First-principles data

1. Co5Ni2Al7 (P-1), neutral Al-on-Co antisite (site 1 of 3), 28-atom cell: DFT-r2SCAN largest shift of a host atom 0.142 Å
2. CdZnTe$_{2}$ (P-4m2), O$_{i}^{0}$ defect, cell size N$_{atoms}$ = 32: DFT-r2SCAN largest shift of a host atom 0.503 Å
3. HfFe2B2 (I4/mmm), neutral B vacancy, 40-atom cell: DFT-r2SCAN largest shift of a host atom 0.157 Å
4. Pd$_{2}$SnSe$_{3}$ (P-3), Pd$_{i}^{0}$ defect, cell size N$_{atoms}$ = 36: DFT-r2SCAN largest shift of a host atom 2.325 Å
5. Cd$_{3}$ZnSe$_{2}$Te$_{2}$ (Amm2), Zn$_{i}^{0}$ defect, cell size N$_{atoms}$ = 32: DFT-HSE06 largest shift of a host atom 0.365 Å
6. In$_{3}$AlAs$_{4}$ (R3m), As$_{i}^{0}$ defect, cell size N$_{atoms}$ = 48: DFT-r2SCAN largest shift of a host atom 1.251 Å
7. Mg$_{2}$Al$_{2}$Se$_{3}$Te$_{2}$ (P-3m1), Xe$_{i}^{0}$ defect, cell size N$_{atoms}$ = 63: r2SCAN+D3(BJ) largest shift of a host atom 0.344 Å
8. Sr5Si2Bi (I4/mcm), neutral Si vacancy, 32-atom cell: DFT-r2SCAN largest shift of a host atom 0.222 Å
9. silicon dioxide (SiO$_{2}$) (Cmc2$_{1}$), O$_{i}^{0}$ defect, cell size N$_{atoms}$ = 24: DFT-HSE06 largest shift of a host atom 1.076 Å
10. FrMnO$_{6}$At (P312), Fr$_{i}^{0}$ defect, cell size N$_{atoms}$ = 27: DFT-r2SCAN (remark: not the ground state) largest shift of a host atom 0.658 Å
11. La$_{2}$ZnO$_{2}$ (I4/mmm), La$_{i}^{0}$ defect, cell size N$_{atoms}$ = 25: DFT-r2SCAN largest shift of a host atom 2.549 Å
12. La$_{2}$AgSi$_{2}$ (P4/mbm), B$_{i}^{0}$ defect, cell size N$_{atoms}$ = 30: DFT-r2SCAN largest shift of a host atom 0.675 Å